First-principles data

* Ge-substituted anatase TiO₂ (4 Ge on Ti sites per 8 formula units), single SQS, zero stress, space group P2221, ideal anatase axes with a ≤ b, single domain at 0 K and constant strain: DFT-LDA (remark: the same calculation in r2SCAN+rVV10 missed its lab check) average static dielectric constant 19.1, static dielectric constant ε0 in the a direction 21.6, static dielectric tensor component εbb 21.6, εc(0) 14.2
* HfO₂(-111) (monoclinic, hydroxylated, 2.3 terminal OH nm⁻² + 2.3 bridging OH nm⁻²), surface Hf atom (bonded to 6 O, and to Cl of the adsorbate; 1.6 Å below the adsorbate-free surface's top heavy atom; one of 2 alike) beside the adsorbed product of the step O-H* + TaCl5 → O-TaCl4* + HCl, coverage 0.76 × 10¹⁴ cm⁻²: r2SCAN+rVV10 (remark: the product may have lower forms) shortest Hf–O bond length 1.98 Å, largest bond length d(Hf–O) 2.43 Å, d(Hf–Cl_ads) 2.59 Å